First-principles data

[rev-vdW-DF2//r²SCAN+rVV10] H-covered (111) surface of diamond, neutral As atom on C's site, 0.88 nm² simulation cell (remark: r2SCAN+rVV10 missed its lab check; a carrier lies partly on the slab's underside; includes a rearrangement of the surface; its electronic state is in doubt; other bonds change too): E_seg(8→1) (negative = favourable) = -3.71 eV
[rev-vdW-DF2//r²SCAN+rVV10] clean GaAs(001)-c(4×4)β, strained by +3.0% in its plane, neutral Sb atom on As's site, 1.35 nm² simulation cell (remark: r2SCAN+rVV10 missed its lab check): E_seg(8→1) (negative = favourable) = -0.64 eV, segregation energy from the eighth atomic layer to the second atomic layer (a fourfold site next to two anions) (negative if favourable) = -0.29 eV, segregation energy from the eighth atomic layer to the second atomic layer (a threefold site next to one anion) (negative if favourable) = -0.40 eV, ΔE_seg from layer 8 to layer 4 (negative values favour segregation) = -0.16 eV, E_seg, L8 → L6 (negative if favorable) = 0.03 eV